Simulation summary

AM05 gives TiW5Al2 (P-4m2) an energy of formation of -0.13 eV per atom.
PET-OMat-S (machine-learned potential) predicts that monoclinic BaAu2As2 (P2_1/m, #11) has an energy of formation of -0.56 eV per atom.
PBEsol predicts that trigonal Ge2PbS3 (P-3m1, #164) has an energy of formation of -0.34 eV per atom.
r2SCAN gives trigonal Mg4Hg2S5Se (P3m1, #156) an energy of formation of -1.16 eV per atom.